PBEsol+DMFT run on iron tin germanide (Fe3SnGe), film with its surfaces parallel to the (10-11) planes, thickness t ≈ 8 Å (ordered-cell indices), Os substitution at the outermost Fe sites finished: maximum dynamically screened moment of a d shell in the paramagnetic state = 1.535 Bohr magnetons, highest instantaneous on-site magnetic moment of the d electrons = 2.201 Bohr magnetons, quasi-particle mass in units of the bare band mass = 3.207
PBEsol+DMFT run on H4CuBO4Cl [P4/n], neutral Cl-on-Cu antisite, 44-atom cell finished: maximum dynamically screened moment of a d shell in the paramagnetic state = 0.904 Bohr magnetons, highest instantaneous on-site magnetic moment of the d electrons = 0.956 Bohr magnetons